Relaxed structures from a DFT study of these cases:
- tetraisopropoxohafnium adsorbed on a full inhibitor layer of acetic acid (bound by AcOH → C2H3O2* + ½ H2; 6.7 per nm²) on bare Cu(111)
- the reaction [C2H3O2]* + Hf(OiPr)4 → OiPr* + [C2H3O2]Hf(OiPr)3* (Hf(OiPr)4 = tetraisopropoxohafnium) at a full inhibitor layer of acetic acid (bound by AcOH → C2H3O2* + ½ H2; 6.7 per nm²) on bare Cu(111)
- the reaction Hf(OiPr)4 → Hf(OiPr)3* + OiPr* (Hf(OiPr)4 = tetraisopropoxohafnium) at a full inhibitor layer of acetic acid (bound by AcOH → C2H3O2* + ½ H2; 6.7 per nm²) on bare Cu(111)
- the reaction Hf(OiPr)4 → C12H27HfO4* + H* (by C-H scission; Hf(OiPr)4 = tetraisopropoxohafnium) at a full inhibitor layer of acetic acid (bound by AcOH → C2H3O2* + ½ H2; 6.7 per nm²) on bare Cu(111)
- tetraisopropoxohafnium adsorbed on a full inhibitor layer of acetic acid (bound by AcOH → C2H3O2* + ½ H2; 6.7 per nm²), less one molecule per cell, on bare Cu(111)
- the reaction [C2H3O2]* + Hf(OiPr)4 → OiPr* + [C2H3O2]Hf(OiPr)3* (Hf(OiPr)4 = tetraisopropoxohafnium) at a full inhibitor layer of acetic acid (bound by AcOH → C2H3O2* + ½ H2; 6.7 per nm²), less one molecule per cell, on bare Cu(111)
- the reaction Hf(OiPr)4 → C12H27HfO4* + H* (by C-H scission; Hf(OiPr)4 = tetraisopropoxohafnium) at a full inhibitor layer of acetic acid (bound by AcOH → C2H3O2* + ½ H2; 6.7 per nm²), less one molecule per cell, on bare Cu(111)
- the reaction Hf(OiPr)4 → Hf(OiPr)3* + OiPr* (Hf(OiPr)4 = tetraisopropoxohafnium) at a full inhibitor layer of acetic acid (bound by AcOH → C2H3O2* + ½ H2; 6.7 per nm²), less one molecule per cell, on bare Cu(111)

They can include metastable forms and reference structures, such as a clean host or a free molecule. Learned potentials proposed many of the starting structures, and made any amorphous part.

A slab (C30Cu108H55HfO22), relaxed in r2SCAN+rVV10 with the first 54 atoms held:
216
Lattice="13.0813 0 0 -6.5407 11.3288 0 0 0 30" pbc="T T F"
Cu 2.907 0 6
Cu 7.267 0 6
Cu 11.628 0 6
Cu 0.727 1.259 6
Cu 5.087 1.259 6
Cu 9.448 1.259 6
Cu -1.454 2.518 6
Cu 2.907 2.518 6
Cu 7.267 2.518 6
Cu 0.727 3.776 6
Cu 5.087 3.776 6
Cu 9.448 3.776 6
Cu -1.454 5.035 6
Cu 2.907 5.035 6
Cu 7.267 5.035 6
Cu -3.634 6.294 6
Cu 0.727 6.294 6
Cu 5.087 6.294 6
Cu -1.454 7.553 6
Cu 2.907 7.553 6
Cu 7.267 7.553 6
Cu -3.634 8.811 6
Cu 0.727 8.811 6
Cu 5.087 8.811 6
Cu -5.814 10.07 6
Cu -1.453 10.07 6
Cu 2.907 10.07 6
Cu 1.454 0 8.056
Cu 5.814 0 8.056
Cu 10.174 0 8.056
Cu -0.727 1.259 8.056
Cu 3.634 1.259 8.056
Cu 7.994 1.259 8.056
Cu 1.454 2.518 8.056
Cu 5.814 2.518 8.056
Cu 10.174 2.518 8.056
Cu -0.727 3.776 8.056
Cu 3.634 3.776 8.056
Cu 7.994 3.776 8.056
Cu -2.907 5.035 8.056
Cu 1.454 5.035 8.056
Cu 5.814 5.035 8.056
Cu -0.727 6.294 8.056
Cu 3.634 6.294 8.056
Cu 7.994 6.294 8.056
Cu -2.907 7.553 8.056
Cu 1.454 7.553 8.056
Cu 5.814 7.553 8.056
Cu -5.087 8.811 8.056
Cu -0.727 8.811 8.056
Cu 3.634 8.811 8.056
Cu -2.907 10.07 8.056
Cu 1.454 10.07 8.056
Cu 5.814 10.07 8.056
Cu 6.514 1.232 10.054
Cu 10.895 1.207 10.128
Cu 0.009 2.487 10.135
Cu 4.331 2.491 10.134
Cu 8.745 2.487 10.084
Cu 2.15 3.735 10.094
Cu 6.524 3.75 10.05
Cu 10.885 3.762 10.125
Cu -0.027 5.003 10.13
Cu 4.358 5.011 10.084
Cu 8.703 4.994 10.109
Cu -2.2 6.263 10.107
Cu 2.145 6.283 10.105
Cu 6.524 6.269 10.103
Cu -0.004 7.544 10.073
Cu 4.34 7.505 10.104
Cu 8.718 7.542 10.088
Cu -2.198 8.796 10.12
Cu 2.188 8.778 10.077
Cu 6.553 8.789 10.095
Cu -0.019 10.056 10.085
Cu 4.345 10.058 10.09
Cu -2.211 11.299 10.123
Cu 2.162 11.316 10.116
Cu 2.165 1.241 10.153
Cu -4.38 10.049 10.163
Cu 6.537 11.305 10.16
Cu 7.275 2.488 11.994
Cu 2.9 5.033 12.022
Cu 5.07 8.761 12.025
Cu 7.232 0.043 12.102
Cu 5.089 1.254 12.12
Cu 11.62 2.477 12.086
Cu 5.089 3.758 12.105
Cu 7.236 4.95 12.091
Cu 9.413 6.249 12.092
Cu 0.722 6.29 12.126
Cu -1.432 7.519 12.074
Cu 7.247 7.5 12.107
Cu 0.744 8.828 12.057
Cu -1.437 10.014 12.147
Cu 2.905 10.035 12.092
Cu 0.696 1.239 12.222
Cu 9.445 1.229 12.18
Cu 2.916 2.544 12.2
Cu 9.427 3.721 12.192
Cu 0.699 3.768 12.18
Cu -1.519 4.982 12.196
Cu 5.058 6.286 12.187
Cu 2.917 7.503 12.192
Cu -3.596 8.769 12.182
Cu 7.244 9.99 12.205
Cu -3.636 11.318 12.171
Cu 5.059 11.276 12.209
O 6.172 4.141 13.829
O 8.201 6.684 13.815
O -0.211 7.073 13.814
O 1.754 9.651 13.761
O 6.056 0.845 13.885
O 2.869 0.132 14.116
O 9.19 1.324 14.132
O 3.069 3.177 14.121
O 9.148 3.573 14.146
O 1.08 4.222 14.077
O 6.845 9.559 14.136
O -1.166 10.054 14.125
O 4.888 10.659 14.109
O 0.855 1.124 14.192
O -1.638 5.389 14.176
O 5.185 6.115 14.204
O 2.768 7.711 14.222
O -3.527 8.43 14.169
C 2.168 3.904 14.635
C 5.75 5.073 14.601
C -0.933 6.337 14.58
C -4.265 7.513 14.581
C 2.162 8.743 14.576
C -0.87 11.173 14.591
C 1.862 0.583 14.726
C 9.055 2.443 14.7
C 5.769 9.953 14.671
H 2.797 5.521 15.804
H -1.395 3.626 15.922
C 2.427 4.506 15.985
C -0.933 6.718 16.029
H 5.003 8.506 15.995
C 1.854 8.997 16.018
C 5.6 0.071 16.073
C 5.98 4.858 16.067
C 8.63 7.308 16.053
H -1.3 7.745 16.095
H 0.773 9.118 16.111
C 5.486 9.487 16.077
C 1.885 0.474 16.228
H 7.618 2.388 16.235
C 8.708 2.422 16.166
H 7.056 4.819 16.237
H 5.04 0.989 16.255
H 11.627 1.89 16.261
H 0.087 2.735 16.259
H 9.053 6.338 16.326
H 7.562 7.278 16.269
H 2.316 9.943 16.308
H 5.567 3.89 16.354
H 0.096 6.709 16.395
H 6.611 0.211 16.463
C -0.964 2.829 16.531
H 3.184 3.947 16.531
H -4.092 10.919 16.525
H 0.874 0.448 16.628
H 2.389 1.357 16.631
H 9.115 1.534 16.646
H 1.507 4.577 16.562
H -1.547 6.048 16.623
H -3.97 8.099 16.621
H 6.411 9.371 16.639
H 4.808 10.172 16.581
H -1.419 10.56 16.571
H 9.063 3.325 16.659
H 5.531 5.653 16.657
H 2.195 8.185 16.655
H 3.657 6.697 17.574
C -1.109 3.112 18.016
H -2.258 8.746 17.96
H 10.906 3.23 18.257
O -0.462 4.328 18.349
H 0.164 9.313 18.516
O 1.958 6.379 18.641
C 3.344 6.629 18.627
H 12.047 1.046 18.667
H 0.529 1.882 18.676
H 3.858 4.537 18.777
H 3.06 8.758 18.844
C -0.538 1.997 18.879
C -2.522 8.818 19.017
H -3.321 8.104 19.22
H 4.698 8.205 19.234
H -2.893 9.827 19.213
C 4.085 5.476 19.285
H 5.166 5.635 19.254
C 3.637 7.956 19.308
Hf 0.325 5.711 19.432
C -0.142 9.441 19.558
O -0.915 7.172 19.663
H -0.424 10.485 19.711
H -0.664 2.227 19.939
C -1.303 8.509 19.869
H 0.715 9.215 20.195
H 3.775 5.387 20.329
H 3.365 7.9 20.365
H -1.575 8.619 20.929
O 0.758 4.986 21.147
H 1.295 3.521 22.442
H -1.173 3.797 22.497
C 0.858 4.529 22.472
H 2.761 5.501 22.776
C -0.528 4.447 23.09
H -0.978 5.443 23.123
C 1.783 5.444 23.257
H 1.361 6.45 23.303
H -0.48 4.053 24.107
H 1.921 5.078 24.277

A slab (C30Cu108H55HfO22), relaxed in r2SCAN+rVV10 with the first 54 atoms held:
216
Lattice="13.0813 0 0 -6.5407 11.3288 0 0 0 30" pbc="T T F"
Cu 2.907 0 6
Cu 7.267 0 6
Cu 11.628 0 6
Cu 0.727 1.259 6
Cu 5.087 1.259 6
Cu 9.448 1.259 6
Cu -1.454 2.518 6
Cu 2.907 2.518 6
Cu 7.267 2.518 6
Cu 0.727 3.776 6
Cu 5.087 3.776 6
Cu 9.448 3.776 6
Cu -1.454 5.035 6
Cu 2.907 5.035 6
Cu 7.267 5.035 6
Cu -3.634 6.294 6
Cu 0.727 6.294 6
Cu 5.087 6.294 6
Cu -1.454 7.553 6
Cu 2.907 7.553 6
Cu 7.267 7.553 6
Cu -3.634 8.811 6
Cu 0.727 8.811 6
Cu 5.087 8.811 6
Cu -5.814 10.07 6
Cu -1.453 10.07 6
Cu 2.907 10.07 6
Cu 1.454 0 8.056
Cu 5.814 0 8.056
Cu 10.174 0 8.056
Cu -0.727 1.259 8.056
Cu 3.634 1.259 8.056
Cu 7.994 1.259 8.056
Cu 1.454 2.518 8.056
Cu 5.814 2.518 8.056
Cu 10.174 2.518 8.056
Cu -0.727 3.776 8.056
Cu 3.634 3.776 8.056
Cu 7.994 3.776 8.056
Cu -2.907 5.035 8.056
Cu 1.454 5.035 8.056
Cu 5.814 5.035 8.056
Cu -0.727 6.294 8.056
Cu 3.634 6.294 8.056
Cu 7.994 6.294 8.056
Cu -2.907 7.553 8.056
Cu 1.454 7.553 8.056
Cu 5.814 7.553 8.056
Cu -5.087 8.811 8.056
Cu -0.727 8.811 8.056
Cu 3.634 8.811 8.056
Cu -2.907 10.07 8.056
Cu 1.454 10.07 8.056
Cu 5.814 10.07 8.056
Cu 10.874 1.218 10.124
Cu 6.511 1.253 10.089
Cu 0.008 2.477 10.086
Cu 8.733 2.508 10.099
Cu 2.2 3.759 10.103
Cu 6.496 3.765 10.066
Cu 10.885 3.755 10.106
Cu -0.02 5.026 10.104
Cu 8.738 4.996 10.107
Cu -2.175 6.27 10.133
Cu 6.524 6.281 10.058
Cu -0.007 7.541 10.107
Cu 4.34 7.521 10.114
Cu 8.725 7.527 10.072
Cu -2.183 8.787 10.138
Cu 2.175 8.771 10.064
Cu 6.549 8.796 10.063
Cu -4.369 10.063 10.141
Cu -0.026 10.053 10.087
Cu 4.354 10.057 10.074
Cu 2.154 11.324 10.068
Cu 6.532 11.315 10.128
Cu 2.188 1.256 10.164
Cu 4.354 2.505 10.207
Cu 4.344 5.016 10.15
Cu 2.174 6.279 10.151
Cu -2.202 11.317 10.152
Cu 7.236 2.543 12.02
Cu 0.723 3.752 12.037
Cu 7.272 5.038 12.015
Cu 7.264 7.514 12.046
Cu 5.094 8.795 12.04
Cu 2.898 10.056 12.009
Cu 7.228 0.011 12.062
Cu 11.617 2.457 12.056
Cu 9.449 6.223 12.115
Cu 5.117 6.31 12.14
Cu -3.639 8.761 12.128
Cu 0.738 8.776 12.068
Cu 7.234 10.017 12.132
Cu 0.696 1.234 12.176
Cu 5.099 1.233 12.212
Cu 9.393 1.212 12.164
Cu 2.9 2.532 12.239
Cu 5.108 3.807 12.246
Cu -1.452 4.961 12.186
Cu 2.874 5.052 12.179
Cu 0.718 6.264 12.151
Cu -1.444 7.482 12.183
Cu 2.941 7.554 12.216
Cu -1.459 9.995 12.163
Cu -3.66 11.282 12.202
Cu 5.016 11.301 12.179
Cu 9.462 3.715 12.268
O 1.596 9.726 13.67
O 7.968 3.237 13.803
O -2.219 4.039 13.78
O -4.13 7.307 13.752
H -1.16 2.227 13.947
O -0.264 7.08 13.938
O 6.502 9.437 13.936
O 5.708 6.377 14.027
O 5.511 0.932 14.131
O 0.738 1.016 14.139
O 8.729 1.165 14.107
H 0.341 4.318 14.143
O 2.775 5.059 14.146
O -1.3 10.03 14.126
O 2.925 2.825 14.21
O 5.45 4.157 14.206
O 3.055 8.137 14.237
O 4.804 10.881 14.155
O -3.823 11.307 14.173
C 8.182 2.214 14.536
C -1.427 3.134 14.548
C 2.343 9.12 14.527
C 5.619 10.05 14.624
C 1.733 0.523 14.735
C 5.685 5.294 14.689
C -1.193 11.147 14.704
C 2.905 3.959 14.754
C -0.141 3.788 14.977
C -4.065 7.325 15.018
C -0.375 6.942 15.19
H -4.862 9.235 15.232
H 0.544 3.03 15.343
H -3.121 9.162 15.348
H 10.273 1.773 15.533
H 1.744 6.645 15.467
O 9.055 6.265 15.71
C -4.042 8.663 15.658
C 10.946 2.587 15.778
H -0.342 4.51 15.767
O -1.502 6.933 15.767
H 2.784 10.696 15.827
H 6.644 2.369 15.938
C 2.314 9.713 15.903
C 7.734 2.324 15.957
C 0.842 6.803 16.05
H 5.048 8.711 16.134
C 5.55 9.681 16.08
C 1.738 0.606 16.241
C 5.993 5.41 16.156
H 1.277 9.87 16.197
C -1.251 11.15 16.21
H 10.388 3.377 16.291
C 3.016 4.013 16.258
H 7.072 5.53 16.27
H 8.101 3.254 16.39
H 4.611 0.607 16.544
H 2.347 1.468 16.514
H 11.692 2.197 16.474
H 6.548 9.552 16.493
H 6.275 0.051 16.615
H 0.73 0.752 16.629
H 8.073 1.476 16.55
H 3.754 3.286 16.596
H 3.288 5.011 16.59
H 5.513 6.3 16.565
H 2.83 9.091 16.627
H -1.576 10.181 16.583
H 2.052 3.754 16.701
H 5.683 4.523 16.699
H 0.925 7.709 16.652
H -4.103 8.605 16.743
H 4.989 10.417 16.65
H -4.346 11.051 16.684
H 0.674 5.993 16.757
Hf -2.67 6.035 17.359
H 0 3.365 17.785
O -1.131 5.042 17.993
O 9.034 4.935 18.199
H -0.503 9.07 18.424
H 6.806 3.468 18.513
O -2.732 7.581 18.483
C -0.427 3.983 18.591
H -2.75 10.243 18.675
H 10.878 2.777 18.816
H 1.377 5.161 18.819
H 6.674 5.998 18.907
H 8.219 2.574 19.091
C 7.55 3.407 19.311
H -0.215 7.539 19.27
C -0.697 8.515 19.346
C -1.362 3.118 19.419
C 0.717 4.538 19.426
C 8.33 4.708 19.398
C -2.196 8.349 19.54
C -2.924 9.683 19.597
C 7.424 5.895 19.695
H 8.011 6.815 19.732
H -3.998 9.528 19.711
H -0.833 2.247 19.814
H 1.309 3.727 19.856
H 9.06 4.615 20.219
H 0.322 5.149 20.242
H -0.254 9.064 20.18
H 7.035 3.2 20.251
H -1.757 3.694 20.26
H -2.567 10.282 20.437
H -2.378 7.806 20.479
H 6.911 5.766 20.651

A slab (C30Cu108H55HfO22), relaxed in r2SCAN+rVV10 with the first 54 atoms held:
216
Lattice="13.0813 0 0 -6.5407 11.3288 0 0 0 30" pbc="T T F"
Cu 2.907 0 6
Cu 7.267 0 6
Cu 11.628 0 6
Cu 0.727 1.259 6
Cu 5.087 1.259 6
Cu 9.448 1.259 6
Cu -1.454 2.518 6
Cu 2.907 2.518 6
Cu 7.267 2.518 6
Cu 0.727 3.776 6
Cu 5.087 3.776 6
Cu 9.448 3.776 6
Cu -1.454 5.035 6
Cu 2.907 5.035 6
Cu 7.267 5.035 6
Cu -3.634 6.294 6
Cu 0.727 6.294 6
Cu 5.087 6.294 6
Cu -1.454 7.553 6
Cu 2.907 7.553 6
Cu 7.267 7.553 6
Cu -3.634 8.811 6
Cu 0.727 8.811 6
Cu 5.087 8.811 6
Cu -5.814 10.07 6
Cu -1.453 10.07 6
Cu 2.907 10.07 6
Cu 1.454 0 8.056
Cu 5.814 0 8.056
Cu 10.174 0 8.056
Cu -0.727 1.259 8.056
Cu 3.634 1.259 8.056
Cu 7.994 1.259 8.056
Cu 1.454 2.518 8.056
Cu 5.814 2.518 8.056
Cu 10.174 2.518 8.056
Cu -0.727 3.776 8.056
Cu 3.634 3.776 8.056
Cu 7.994 3.776 8.056
Cu -2.907 5.035 8.056
Cu 1.454 5.035 8.056
Cu 5.814 5.035 8.056
Cu -0.727 6.294 8.056
Cu 3.634 6.294 8.056
Cu 7.994 6.294 8.056
Cu -2.907 7.553 8.056
Cu 1.454 7.553 8.056
Cu 5.814 7.553 8.056
Cu -5.087 8.811 8.056
Cu -0.727 8.811 8.056
Cu 3.634 8.811 8.056
Cu -2.907 10.07 8.056
Cu 1.454 10.07 8.056
Cu 5.814 10.07 8.056
Cu 2.173 1.246 10.135
Cu 6.54 1.267 10.076
Cu -0.006 2.473 10.109
Cu 4.356 2.499 10.111
Cu 8.737 2.49 10.073
Cu 2.164 3.754 10.086
Cu 6.532 3.792 10.098
Cu 10.898 3.751 10.115
Cu -0.01 5.011 10.063
Cu 4.364 5.018 10.128
Cu 8.719 5.03 10.108
Cu -2.18 6.267 10.102
Cu 2.191 6.266 10.115
Cu 6.516 6.289 10.092
Cu 4.336 7.523 10.108
Cu 8.715 7.543 10.104
Cu -0.008 7.557 10.093
Cu -2.199 8.808 10.104
Cu 2.18 8.783 10.095
Cu 6.546 8.797 10.099
Cu -0.012 10.067 10.095
Cu 4.331 10.063 10.099
Cu -2.2 11.312 10.13
Cu 2.164 11.313 10.128
Cu 6.53 11.304 10.144
Cu 10.903 1.241 10.158
Cu -4.377 10.063 10.189
Cu 7.287 2.565 12.039
Cu 5.046 8.768 12.04
Cu 7.228 0.04 12.104
Cu 5.096 1.271 12.108
Cu 2.913 2.519 12.127
Cu 0.751 3.769 12.066
Cu 9.462 3.77 12.116
Cu 2.878 5.002 12.132
Cu -1.465 5.058 12.143
Cu 7.265 5.088 12.122
Cu -3.587 6.265 12.126
Cu 0.714 6.286 12.063
Cu -1.406 7.517 12.105
Cu 7.256 7.528 12.108
Cu 0.704 8.791 12.11
Cu -1.467 10.001 12.136
Cu 2.861 10.017 12.141
Cu 2.909 0.002 12.215
Cu 0.71 1.215 12.168
Cu 9.441 1.22 12.165
Cu 11.599 2.45 12.191
Cu 5.134 3.76 12.154
Cu 5.038 6.289 12.175
Cu 2.881 7.489 12.196
Cu -3.646 8.797 12.173
Cu 7.227 9.998 12.221
Cu 5.037 11.27 12.173
O -0.65 3.792 13.443
O 8.275 3.369 13.745
O 6.193 0.731 13.814
O -3.032 7.54 13.795
O 2.848 3.762 13.882
O 7.409 6.411 13.866
O 1.701 9.582 13.851
O 0.816 1.212 14.133
O 9.149 1.349 14.14
O 6.645 9.581 14.117
O -1.267 10.048 14.119
O 4.815 10.872 14.097
O 2.913 0.429 14.17
O 5.059 3.591 14.165
O 5.199 6.442 14.179
O 2.663 7.597 14.205
C 8.54 2.367 14.524
C 3.906 3.77 14.615
H 0.933 5.638 14.589
C 6.368 6.386 14.62
C 2.066 8.616 14.616
C -0.867 11.149 14.561
C 1.856 0.838 14.738
C 5.632 10.111 14.673
H -0.788 6.078 14.789
C -0.393 3.958 14.859
H 0.453 3.304 15.087
C 0.004 5.398 15.118
C -3.239 7.602 15.056
H -3.313 9.705 15.147
H 10.603 4.112 15.333
H -4.858 8.903 15.284
H 11.256 2.453 15.38
C -1.617 3.5 15.615
C -3.812 8.852 15.605
O -2.986 6.616 15.809
C 8.067 2.503 15.923
H 7.015 2.792 15.891
C 5.56 0.118 16.017
C 3.7 4.054 16.071
C 6.613 6.293 16.093
C 1.705 8.734 16.064
H 4.786 8.806 16.094
C 5.349 9.745 16.105
C 1.825 0.838 16.242
H 5.392 1.184 16.164
H 3.431 5.112 16.151
H 0.169 5.567 16.186
H 0.622 8.6 16.166
H 7.287 5.462 16.311
H 8.612 3.315 16.419
H 7.127 7.198 16.425
H 1.953 9.735 16.421
H 8.2 1.574 16.471
H 2.864 3.474 16.457
H -1.774 10.863 16.472
H -0.037 11.187 16.504
H 1.108 1.568 16.616
H 4.603 3.864 16.647
H 5.68 6.189 16.641
H 4.744 10.513 16.582
H -5.039 11.176 16.571
H 2.815 0.999 16.664
H -1.469 3.601 16.693
H 2.211 7.975 16.656
H -3.724 8.915 16.69
H 6.269 9.573 16.663
O -1.465 8.128 17.716
H 1.011 4.11 17.842
O 9.111 4.856 17.903
Hf -2.705 6.404 17.925
H 6.888 3.344 18.241
C -1.518 9.245 18.39
H 9.219 2.193 18.457
O -1.17 5.371 18.519
O -2.51 9.961 18.46
H 0.57 6.443 18.618
H 0.638 9.249 18.599
H -5.028 9.352 18.627
C 0.943 4.343 18.906
H 6.677 4.96 18.937
H 6.974 7.984 19.02
C 7.18 3.999 19.066
C 8.688 4.197 19.088
C 0.09 5.585 19.117
C -0.246 9.614 19.122
C 9.449 2.89 19.265
H 10.523 3.085 19.256
H 1.953 4.486 19.297
H -0.193 10.69 19.278
H 0.489 3.488 19.414
O -3.579 7.272 19.382
C 7.628 8.756 19.436
H 6.832 3.549 19.999
H 8.923 4.836 19.954
H -0.267 9.131 20.103
H 7.028 9.412 20.072
H 9.187 2.417 20.214
C -4.33 8.108 20.23
C -0.086 5.912 20.591
H -3.663 8.899 20.596
H -0.732 6.785 20.71
H -0.556 5.07 21.104
H 0.875 6.12 21.066
H 7.531 6.535 21.062
C 8.23 7.302 21.408
H 9.053 6.809 21.927
H 7.711 7.949 22.117

A slab (C30Cu108H55HfO22), relaxed in r2SCAN+rVV10 with the first 54 atoms held:
216
Lattice="13.0813 0 0 -6.5407 11.3288 0 0 0 30" pbc="T T F"
Cu 2.907 0 6
Cu 7.267 0 6
Cu 11.628 0 6
Cu 0.727 1.259 6
Cu 5.087 1.259 6
Cu 9.448 1.259 6
Cu -1.454 2.518 6
Cu 2.907 2.518 6
Cu 7.267 2.518 6
Cu 0.727 3.776 6
Cu 5.087 3.776 6
Cu 9.448 3.776 6
Cu -1.454 5.035 6
Cu 2.907 5.035 6
Cu 7.267 5.035 6
Cu -3.634 6.294 6
Cu 0.727 6.294 6
Cu 5.087 6.294 6
Cu -1.454 7.553 6
Cu 2.907 7.553 6
Cu 7.267 7.553 6
Cu -3.634 8.811 6
Cu 0.727 8.811 6
Cu 5.087 8.811 6
Cu -5.814 10.07 6
Cu -1.453 10.07 6
Cu 2.907 10.07 6
Cu 1.454 0 8.056
Cu 5.814 0 8.056
Cu 10.174 0 8.056
Cu -0.727 1.259 8.056
Cu 3.634 1.259 8.056
Cu 7.994 1.259 8.056
Cu 1.454 2.518 8.056
Cu 5.814 2.518 8.056
Cu 10.174 2.518 8.056
Cu -0.727 3.776 8.056
Cu 3.634 3.776 8.056
Cu 7.994 3.776 8.056
Cu -2.907 5.035 8.056
Cu 1.454 5.035 8.056
Cu 5.814 5.035 8.056
Cu -0.727 6.294 8.056
Cu 3.634 6.294 8.056
Cu 7.994 6.294 8.056
Cu -2.907 7.553 8.056
Cu 1.454 7.553 8.056
Cu 5.814 7.553 8.056
Cu -5.087 8.811 8.056
Cu -0.727 8.811 8.056
Cu 3.634 8.811 8.056
Cu -2.907 10.07 8.056
Cu 1.454 10.07 8.056
Cu 5.814 10.07 8.056
Cu 2.192 1.235 10.106
Cu 6.52 1.244 10.092
Cu 10.876 1.243 10.058
Cu -0.005 2.506 10.091
Cu 8.73 2.503 10.101
Cu 2.18 3.748 10.114
Cu 6.537 3.744 10.099
Cu 10.888 3.766 10.119
Cu -0.011 5.008 10.091
Cu 4.356 5.022 10.115
Cu 8.688 5.009 10.089
Cu -2.191 6.276 10.078
Cu 2.189 6.279 10.092
Cu 6.53 6.288 10.122
Cu -0.016 7.518 10.075
Cu 4.353 7.553 10.138
Cu 8.7 7.568 10.091
Cu -2.196 8.799 10.148
Cu 2.188 8.807 10.079
Cu 4.345 10.047 10.132
Cu -0.019 10.052 10.05
Cu -2.195 11.322 10.143
Cu 2.178 11.321 10.133
Cu 6.536 11.287 10.097
Cu 4.348 2.511 10.157
Cu 6.531 8.789 10.165
Cu -4.367 10.06 10.173
Cu 9.427 6.272 12.015
Cu 0.699 8.752 12.013
Cu 11.599 0.03 12.099
Cu 0.715 1.249 12.062
Cu 7.308 2.434 12.094
Cu 11.625 2.484 12.129
Cu 0.665 3.722 12.136
Cu 9.456 3.811 12.14
Cu -1.471 4.974 12.147
Cu 2.95 5.006 12.117
Cu 7.252 4.982 12.127
Cu 0.717 6.272 12.065
Cu 5.046 6.324 12.128
Cu -1.437 7.514 12.139
Cu 2.851 7.554 12.134
Cu -1.444 10.039 12.145
Cu 0.704 11.251 12.063
Cu 5.101 1.285 12.178
Cu 9.458 1.26 12.216
Cu 2.885 2.494 12.181
Cu 5.12 3.765 12.159
Cu 7.288 7.502 12.184
Cu -3.615 8.773 12.192
Cu 5.064 8.845 12.2
Cu 2.855 10.066 12.185
Cu 7.235 10.089 12.202
Cu -3.637 11.307 12.209
H 10.953 1.249 13.088
O 1.59 4.879 13.655
O -1.507 6.235 13.795
O -0.376 10.525 13.847
O 6.207 4.341 13.944
O 8.237 1.96 13.959
O 2.712 2.334 14.143
O 9.216 3.966 14.11
O 5.017 6.224 14.089
O 7.72 7.104 14.114
O 2.464 7.684 14.062
O -3.526 8.388 14.131
O 2.495 9.925 14.146
O 2.968 0.108 14.176
O 5.487 1.299 14.174
O 5.128 8.999 14.179
O 7.146 9.962 14.17
H -0.253 0.808 14.497
C 5.955 0.22 14.591
C 8.599 3 14.617
C 5.68 5.302 14.607
C 2.894 1.228 14.739
C -4.37 7.643 14.694
C 2.492 8.787 14.684
C 6.171 9.416 14.748
C 1.538 4.696 14.928
H 0.145 7.9 14.911
C -1.368 6.433 15.047
H -1.468 8.532 15.157
H 9.677 0.872 15.29
H 0.45 2.186 15.397
H 3.48 4.206 15.435
C -0.18 1.31 15.464
O 0.484 4.285 15.459
H 3.149 5.94 15.473
C -0.782 7.741 15.465
H 4.342 10.967 15.48
C 2.752 4.961 15.736
C 10.515 0.561 15.914
O -1.727 5.584 15.9
C 6.357 0.066 16.028
C 11.552 1.631 15.967
H 0.903 11.287 16.036
H 0.268 0.575 16.14
H 7.152 3.033 16.129
C 8.239 3.043 16.069
C 5.857 5.312 16.099
C 3.051 1.295 16.235
H 9.261 6.296 16.226
C -4.179 7.323 16.152
C 2.53 8.686 16.184
C 6.248 9.26 16.249
H 6.914 5.446 16.32
H 3.998 1.798 16.445
H -0.611 10.48 16.439
O 11.268 2.729 16.452
H 8.654 3.929 16.542
H 5.542 4.361 16.529
H 5.279 6.119 16.542
H -0.598 7.761 16.536
H 1.908 7.86 16.525
H 6.023 8.225 16.505
H 3.563 8.461 16.461
H 6.069 0.926 16.625
H 8.607 2.159 16.582
H -3.443 7.981 16.609
H 7.233 9.535 16.617
H 3.068 0.297 16.67
H 2.261 1.898 16.687
H 7.961 7.384 16.688
H 2.23 9.615 16.664
H 5.498 9.881 16.738
H 2.536 4.874 16.798
H 10.131 0.386 16.924
Hf -0.604 4.443 17.362
O 0.449 5.996 17.914
O 0.519 3.006 18.129
H 0.726 0.34 18.438
H 2.946 6.739 18.384
H 8.51 5.139 18.473
H 0.755 7.902 18.56
H 12.143 0.883 18.735
O -1.966 4.496 18.717
H 9.155 2.712 18.933
C 0.856 6.869 18.933
C 0.077 0.872 19.138
H 2.675 1.802 19.159
H -3.65 6.444 19.233
C 0.584 2.295 19.339
C 2.321 6.625 19.271
C 9.023 5.444 19.388
H 2.446 5.608 19.649
C 10.138 4.46 19.714
C 2.011 2.302 19.868
C 9.613 3.039 19.87
H -1.077 6.889 19.897
H 2.362 3.327 19.998
H 2.669 7.326 20.033
H 0.066 0.32 20.081
H 10.431 2.358 20.11
H -0.066 2.788 20.083
H 8.291 5.486 20.197
C -0.032 6.72 20.16
H 0.055 5.706 20.56
H 8.866 2.982 20.664
H -2.475 4.769 20.662
H 2.078 1.788 20.83
H 0.256 7.43 20.938
